DFT results

Task: estimate the PET-OMat-S (machine-learned potential) result for tetragonal V2RuNi3 intermetallic [P4/mmm].
Answer: C44 128.6 GPa, Poisson's ratio from the Hill-averaged bulk and shear moduli 0.314, isotropic aggregate VP 6.087 km s⁻¹, transverse sound velocity vt of the polycrystalline aggregate 3.168 km s⁻¹ and Debye temperature (elastic) 460.3 K

Task: estimate the MN15 result for rhombohedral silver bismuth selenide (AgBiSe2) [R3m].
Answer: calculated min. direct gap 3.551 eV